According to PBEsol ΔSCF on HSE06 geometries, a Si atom (bonded to 4 Si at 2.34 to 2.36 Å; 3.0 Å from the defect's centre; 6.5 Å into the Si from the interface) at interstitial H (charge +1; 7.0 Å into the Si from the interface) in a stack of Si(001) with an overlayer of SiO2 (remark: atoms' shifts narrowly missed their lab check; one small model of the interface; the frozen core made Si's shifts 12% too large in test molecules) has a Si 2p core-level shift relative to the same atom in the defect-free structure of 0.37 eV, an initial-state component of the Si 2p CLS vs. the same atom in the defect-free cell of 0.38 eV and a final-state (screening) contribution to the Si 2p binding energy shift relative to the same atom in the defect-free structure of -0.01 eV.
At the HSE06 ΔSCF level, a Si atom (bonded to 1 H at 1.46 Å, 2 O at 1.63 to 1.64 Å and 1 C at 1.88 Å; 1.7 Å from the defect's centre; 0.7 Å into the amorphous SiO2 from the interface) at an O vacancy (charge +2; 1.7 Å into the amorphous SiO2 from the interface) in a stack of SiO2 layer on the 4H-SiC(11-20) surface (remark: atoms' shifts narrowly missed their lab check; one small model of the interface; a bond of the stack has broken; the frozen core made Si's shifts 12% too large in test molecules) shows a Si 2p core-level shift relative to the same atom in the defect-free structure of 0.50 eV.